According to DFT-r2SCAN, the (321) surface of Al₃TaTi₄ (I4/mcm, tetragonal) has a surface energy of 2.07 J/m2. According to DFT-r2SCAN, the (110) surface of AlCuS₄Zn₂ (I4̄2m, tetragonal) has a surface energy of 0.61 J/m2. At the r2SCAN+rVV10 level, the (010) surface of BeCdSe₂ (Pna2₁, orthorhombic) shows a surface energy of 0.50 J/m2. According to r2SCAN+rVV10, the (121) surface of olivine-type Er₂S₄Zn has a surface energy of 0.87 J/m2.